When Ta₂PtS₄Se₂ (space group C2/m) is calculated with r²SCAN+D3(BJ), the unit cell dimension a is 12.20 Å, the unit cell dimension b is 3.306 Å, the c-axis lattice parameter is 9.964 Å, the density ρ is 7.685 g/cm3, the average nearest-neighbour interatomic distance is 2.423 Å and the angle β between the conventional lattice vectors a and c is 115.0 degrees. When Al₂Ag₃Co₂ (space group C2/m) ((001)-plane biaxial strain: -0.8%) is calculated with r²SCAN, the unit cell dimension a is 8.897 Å, the unit cell dimension b is 2.826 Å, the c-axis lattice parameter is 7.922 Å, the density ρ is 8.267 g/cm3, the average nearest-neighbour interatomic distance is 2.515 Å and the minimum first-shell distance around Ag is 2.637 Å.